CrFeN2 [No. 115] by PET-OMat-S (machine-learned potential) (remark: without LO-TO splitting) → top optical phonon 551 cm⁻¹
Ag2Cu3NiSn2 [No. 6] by MACE-MPA-0 (machine-learned potential) → lowest optical phonon at the zone centre (negative if imaginary) 70.98 cm⁻¹
FeZnTe2 [R3m] by r²SCAN (remark: not the ground state) → net moment 0.94 μB per atom
Ru5Pt3 [No. 187], +1% biaxial strain in the (0001) plane by r²SCAN → lattice constant a 2.753 Å, lattice constant c 17.59 Å, density 15.68 g/cm³, mean distance to the nearest neighbour 2.658 Å, shortest distance from Ru to its first shell of neighbours 2.595 Å, longest distance from Ru to its first shell of neighbours 2.753 Å
ordered W0.5Mo0.5 [No. 166] by WC → density of states within about 0.2 eV of the Fermi level 0.765 states/eV per atom, mean Fermi velocity 6.988 10⁵ m/s
CsTlPb2F6 [No. 146], +1% biaxial strain in the (0001) plane by GGA-PBE → lattice constant a 6.967 Å, lattice constant c 16.18 Å, density 6.339 g/cm³, mean distance to the nearest neighbour 2.499 Å, shortest distance from Cs to its first shell of neighbours 3.068 Å, longest distance from Cs to its first shell of neighbours 3.176 Å
Nb4VN5 [No. 87] by DFT-LDA (remark: doubtful: it includes the strain energy of another functional's geometry) → energy of formation -1.60 eV per atom
IrCo3Si4 [R3] by GGA-PBE → bulk modulus 226 GPa
Li2AgCl3 [No. 71] by MACE-MPA-0+D3(BJ) (machine-learned potential) → energy of formation -1.53 eV per atom
AgBi2S3Br [No. 11], -1.2% uniaxial strain along [100] by GGA-PBEsol → lattice constant a 7.613 Å, lattice constant b 3.994 Å, lattice constant c 10.91 Å, density 7.177 g/cm³, mean distance to the nearest neighbour 2.723 Å, shortest distance from Bi to its first shell of neighbours 2.598 Å
Hf3Zr4C2N5 [No. 107] by GGA-PBEsol → density of states within about 0.4 eV of the Fermi level 0.264 states/eV per atom
TiAlI6 [No. 146] by B3LYP → largest spin moment on one atom 0.878 μB
Mn2AuAl [No. 123], on the lattice of Mn2AuZn by GGA-PBEsol → net moment 0.00 μB per atom
Ti [P6/mmm], +3% biaxial strain in the (10-10) plane, other dimensions held by GGA-PBE → density of states within about 0.2 eV of the Fermi level 1.038 states/eV per atom, energy relative to the unstrained cell 24.96 meV/atom, mean in-plane stress, positive in tension 7.240 GPa
NaNbO3 [No. 160], -1.5% biaxial strain in the (0001) plane by SevenNet-0 (machine-learned potential) → energy relative to the unstrained cell 4.307 meV/atom, mean in-plane stress, positive in tension -3.547 GPa
rock-salt NaCl [Fm-3m], -3% uniaxial strain along [111] by PBE+D3 → lowest optical phonon at the zone centre (negative if imaginary) 152.1 cm⁻¹, mean electronic relative permittivity 2.513, long-wavelength refractive index (mean over directions) 1.585, birefringence (extraordinary less ordinary index) -0.003 [lab value: unstrained NaCl (Fm-3m): electronic permittivity = 2.328; unstrained NaCl (halite, Fm-3m): refractive index = 1.5443 (at 589 nm, 291 K)]
TiCoCu2 [No. 99], +0.5% biaxial strain in the (001) plane by GGA-PBE → volume 12.7 Å³ per atom
Pb2HfZrO6 [P4/mmm] by HSE06@PBE → calculated smallest direct gap 3.512 eV
Tl3ClBr2 [No. 187], +1.2% biaxial strain in the (0001) plane by WC → calculated band gap 1.99 eV
Pb3ZrTi2O9 [No. 65], at 8 GPa by GGA-PBE → mean electron mass 0.67 electron masses
ordered Hf0.5Zr0.5O2 [No. 115], +0.5% biaxial strain in the (001) plane by SevenNet-0 (machine-learned potential) → volume 11.6 Å³ per atom
Cd3ZnF8, sheet by DFT-LDA → mean distance to the nearest neighbour 2.117 Å, height between the outermost atoms 2.136 Å, lattice constant a 3.326 Å, lattice constant b 11.58 Å, mean distance from the F site to its 3 nearest neighbours 2.163 Å
LiAg [No. 166], on the lattice of LiCu by vdW-DF-cx → density of states within about 0.2 eV of the Fermi level 0.287 states/eV per atom, mean Fermi velocity 10.70 10⁵ m/s
CdSeMoO6, free-standing 2D crystal by r²SCAN → lattice constant a 5.184 Å, mean distance to the nearest neighbour 1.806 Å, height between the outermost atoms 7.843 Å, shortest distance from Mo to its first shell of neighbours 1.701 Å, longest distance from Mo to its first shell of neighbours 1.894 Å